K2MgCdSb2 (P-4m2) by WC (remark: doubtful) -> hole mass (harmonic mean over directions) 0.215 m_e